| Formula | Space group | System | Functional | Result |
|---|---|---|---|---|
| MoTa2W6Nb3 | #71 | - | r2SCAN+SOC | density of states within about 0.4 eV of the Fermi level 0.572 states/eV per atom |
| Pd2As | #36 | biaxial ε∥ = -1.2%, (001) plane | r2SCAN+rVV10 | density of states within about 0.4 eV of the Fermi level 0.358 states/eV per atom |
| YAu3As2 | C2/m | - | r2SCAN meta-GGA | density of states within about 0.4 eV of the Fermi level 0.184 states/eV per atom |
| Cu12AgNiGe2 | #44 | - | r2SCAN meta-GGA | density of states within about 0.4 eV of the Fermi level 0.322 states/eV per atom |
| Sn5Mn12 | #155 | lattice fixed to that of Mn12Ge5 | r2SCAN meta-GGA | density of states within about 0.4 eV of the Fermi level 0.727 states/eV per atom; spin polarisation near the Fermi level 13.73 %; largest spin moment on one atom 2.481 μB |
| Au7Cu2In2 | Immm | +3% biaxial strain in the (001) plane, other dimensions held | DFT (PBEsol) | density of states within about 0.4 eV of the Fermi level 0.328 states/eV per atom; energy relative to the unstrained cell 24.67 meV/atom; mean in-plane stress, positive in tension 7.141 GPa |
| MoCuF6 | #194 | - | r2SCAN meta-GGA | density of states within about 0.4 eV of the Fermi level 0.375 states/eV per atom; spin polarisation near the Fermi level 96.58 %; largest spin moment on one atom 0.882 μB |
| AmSb | #166 | - | DFT-LDA | density of states within about 0.4 eV of the Fermi level 2.317 states/eV per atom; largest spin moment on one atom 6.139 μB |